Computed values

Task: estimate the EAM (force field) result for a (110)-oriented Fe₂NiPt surface (space group Pmmm) (8.6 Å thick layer).
Answer: surface energy 2.13 J/m²

Q: What does AM05 give for a (100)-oriented AlNi₂Y₂ surface (space group Immm) (4.1 Å thick layer)?
A: The surface energy is 1.62 J/m².